Within DFT-r2SCAN, a (001)-oriented orthorhombic MgTiN2 surface (Pnma, #62) (10.7 Å slab) is found to have an E_vac − E_CBM of 2.66 eV.
In the lab, SnS2 (P-3m1) shows an electron affinity of 4.16 eV (single crystal, 300 K, slight surface contamination, possible band bending, XPS and IPES). Within r²SCAN+D3(BJ), the (110) surface plane of tetragonal SnS2 (tin disulfide) (I-42d, #122) (9.5 Å slab) is found to have an E_vac − E_CBM of 4.75 eV.
A (010) film of LaYO3 (about 8 Å thick (on the ordered crystal's own axes), with Lu for the outermost La) was studied in DFT-PBEsol, where its E_vac − E_CBM equals 1.98 eV.
a (100)-oriented orthorhombic Cs2CuNbSe4 surface (Fddd, #70) (5.7 Å slab) was studied in DFT-PBE, where its E_vac − E_CBM equals 3.56 eV.